## ordered Ba0.5Sr0.5Sb2O6 (P2/m, #10), neutral vacancy on the O sublattice (site 3 of 4), 36-atom cell, μi = μi(pure element)
DFT-LDA results
remark: doubtful: it includes the strain energy of another functional's geometry
formation energy E_f: 3.82 eV

## cubic spinel zinc gallate, neutral antisite Ga on the Zn sublattice, 28-atom cell, μi = μi(pure element)
DFT (PBE) results
remark: doubtful: it includes the strain energy of another functional's geometry
formation energy E_f: 1.02 eV